DFT results

- fluorinated ZnO(10-10) surface of wurtzite, 11.9 F per nm², surface F atom (bonded to 3 Zn; 3.0 Å below the adsorbate-free surface's top heavy atom) beside reacted HF (split into F (on Zn) and H (on O)), coverage 0.75 per nm²: r²SCAN+rVV10 (remark: the surface is metastable, as it has a lower form; other products may be lower) d_min(F–Zn) 2.02 Å, F-Zn bond length (max) 2.09 Å